Q: What does DFT-LDA give for a bilayer of GaSe-type GaInSe2 (Se-Ga-In-Se from the bottom) on SnSe2 in AbC AccA stacking (site letters run upward, cations lowercase and anions uppercase, layers constrained to equal in-plane lattice constants) (remark: not checked against measurements)?
A: The VBM relative to the vacuum level above is -6.066 eV and the conduction band edge with respect to the vacuum level above the slab is -5.583 eV.

Q: What does rev-vdW-DF2 give for an ordered monolayer of the amine C6H7N (R-NH2 → RNH2*, R = phenyl) on bare tetragonal SrTiO3(001), TiO2-ended (molecular coverage 2.2 nm⁻², 2 per periodic cell)?
A: The average number of bonds anchoring the adsorbate to the surface is 1 per molecule and the bond length ⟨r(N_mol–Ti_surf)⟩ is 2.33 Å.

Q: What does ωB97M-V with measured sublimation enthalpies give for the reaction 2 MoOCl4(g) + B2H6(g) → Mo(s) + MoO2Cl2(g) + 2 BCl3(g) + 3 H2(g) (remark: this method missed its lab check)?
A: The ΔH_rxn(298 K) is -4.19 eV.

Q: What does DD-PBE0 on HSE06 geometries give for Sn on La's site in hexagonal La2O3 (P-3m1) (charge -2, spin 1/2, about C1 symmetry, nucleus: Sn with 3 O at 2.27 to 2.31 Å, part of the defect and with the most spin) (remark: this charge is never the stable one)?
A: The net spin within the atom's Voronoi cell is 0.406 electrons.

Task: estimate the DD-PBE0 on HSE06 geometries result for Sc on Ga's site next to a vacancy of N in wurtzite GaN (P63mc) (charge +2, spin 1/2, about Cs symmetry, nucleus: Ga with 3 N at 1.88 to 1.90 Å, 3.34 Å from the atom with the most spin, mean of 2 alike) (remark: the isotropic part lacks core polarization).
Answer: A_iso(⁶⁹Ga) 21.5 MHz and dipolar hyperfine coupling T(⁶⁹Ga) (A∥ = A_iso + 2T) 27.6 MHz

Task: estimate the r²SCAN result for the Ti_Co-N_i pair in Co (Fm-3m) (separated by 3.92 Å, 1 host atom adjacent to both, 6 Co around N, 108-site supercell).
Answer: Ti site moment, m(Ti) 0.71 μB and N site moment, m(N) 0.04 μB

Q: What does optB88-vdW on rev-vdW-DF2 geometries give for an ordered monolayer of the carboxylic acid C13H10O2 (R-COOH → RCOO* + ½ H2, R = biphenyl-4-yl) on bare Al(111) (4.15 molecules per nm², 2 per cell) (remark: not checked against measurements; a thicker slab binds a little more weakly)?
A: The monolayer formation energy per molecule from the uncoated substrate and the vapor (negative values favorable) is -2.84 eV.

Task: estimate the RPBE result for diffusion of the pair of substitutional Zn and a vacancy on Si sites in bulk C54 TiSi2 (remark: not checked against measurements).
Answer: migration activation energy 0.86 eV

Task: estimate the r2SCAN+rVV10 result for the reaction Ge-Ge + HF → Ge-F + H-Ge of one molecule with one Ge-Ge bond in amorphous-phase GeSe (at one 2.62 Å bond picked for a low transition state, with the attacked Ge bonded to 2 Se and 2 Ge, and the leaving Ge to 1 Se and 2 Ge at angles of 81° and 101° to the bond, before the molecule comes) (remark: a learned potential made the glass).
Answer: net Bader charge of the germanium atom under attack 0.50 e and AIM charge on the departing germanium atom 0.44 e

Q: What does HSE06-D3(BJ)//r2SCAN+rVV10 give for the etch step *AsH + HF(g) → F (on 1 Ga) + *AsH-H (HF splitting its H-F bond; once the site has reacted with 1 HF) on bare In0.5Ga0.5As(110) (1.46 nm² cell) (remark: not checked against measurements; the alloy is an ordered stand-in)?
A: The reactant adsorption energy (negative if bound) is -0.98 eV and the energy of the product state with respect to the non-interacting reactants is 0.16 eV.

Q: What does r2SCAN+rVV10 give for a substrate-free Hf0.5Zr0.5O2 film with a thickness of 6 cation layers, cut parallel to the (111) plane of the polar Pca21 crystal (polar axis c, Hf and Zr in alternate planes, with 1 × (OH⁻ added on the positive face and H⁺ added on the negative face), doped with 2 Gd for Hf and 1 O vacancy per 45 Å² cell, dopants in the outermost cation layer at the polarization's negative face) (remark: this method missed its lab check; includes a lasting rearrangement of the host; the doped film is only metastable with the dopants in the middle)?
A: The segregation energy relative to the film center (negative if favorable) is -0.798 eV per Gd.

Q: What does r2SCAN molecular dynamics give for one impact of a neutral 5 eV Cl atom on rearranged form of bare β-Si3N4(0001) (incident along the normal, aimed at a point 0.1 Å from the highest Si atom, on a line that passes 0.10 Å from Si 0.6 Å below the top and 1.66 Å from N at the top, slab at 0 K) (remark: one trajectory, not a mean)?
A: The max. Cl depth relative to the highest host atom (positive below, negative above) is -1.08 Å, the r_min(projectile–N) over the trajectory is 2.18 Å, the r_min(projectile–Si) over the trajectory is 1.66 Å, the maximum E_recoil over all Si atoms of the slab is 2.25 eV and the maximum E_recoil over all N atoms of the slab is 0.90 eV.